Task: estimate the DFT-PBEsol result for La2RuC [Immm].
Answer: minimum optical phonon frequency ω_min at the Γ point (imaginary modes negative) 45.21 1/cm

Task: estimate the MEAM (force field) result for L12 PtNi₃ (+0.5% equibiaxial strain in (001)).
Answer: ΔE vs. the undeformed cell 0.476 meV atom⁻¹ and ⟨σ_∥⟩ (tension positive) 1.268 GPa

Task: estimate the PET-OMat-S (machine-learned potential) result for MgZrPdZn [F4̄3m].
Answer: formation energy per atom -0.5 eV/atom

Q: What does DFT-PBEsol give for zinc sulphide (ZnS) [P3m1] (+2.4% equibiaxial strain in (0001), other strain components zero)?
A: The ΔE vs. the undeformed cell is 12.30 meV atom⁻¹ and the ⟨σ_∥⟩ (tension positive) is 4.058 GPa.

Q: What does DFT-PBEsol give for Lu2CoNi3 [R-3m]?
A: The transverse wave speed c_T in a polycrystalline solid is 2.288 km s⁻¹ and the elastic Debye temperature θ_D is 316.6 K.

Task: estimate the M06-2X result for Al₄P₂AsSb [Amm2].
Answer: calculated lowest direct band-gap energy E_dir 3.457 eV

Q: What does DFT-r2SCAN give for HfTiCu [I4mm] (-1.5% [100] uniaxial strain)?
A: The DOS within ~0.2 eV of E_F is 0.489 states/eV per atom, the average Fermi velocity is 3.597 10⁵ m/s, the ΔE vs. the undeformed cell is 1.653 meV atom⁻¹ and the applied uniaxial stress (σ > 0 for tension) is -2.237 GPa.

Q: What does sX-LDA give for CsK₂OI [P4/mmm]?
A: The atomic volume is 31 Å3/atom.

Q: What does SevenNet-l3i5 (machine-learned potential) give for YAgSi [P6̄m2]?
A: The Voigt–Reuss–Hill shear modulus is 39.01 GPa, the E_Hill is 100.5 GPa, the elastic stiffness constant C11 is 163.1 GPa, the elastic stiffness constant C12 is 70.80 GPa, the elastic stiffness constant C13 is 55.77 GPa and the elastic stiffness constant C33 is 78.91 GPa.

Q: What does r2SCAN+D3(BJ) give for CaAg₂GeS₄ [I222]?
A: The electron band mass is 0.26 mₑ.

Task: estimate the MACE-MPA-0 (machine-learned potential) result for SrNiAgGa [R3m].
Answer: formation energy per atom -0.3 eV/atom

Q: What does DFT-r2SCAN give for MgLu₃O [Pmmm] (lattice fixed to that of MgSc₃O)?
A: The avg. NN distance r_NN is 2.428 Å and the mean distance between the lutetium site and the 2 closest atoms is 2.270 Å.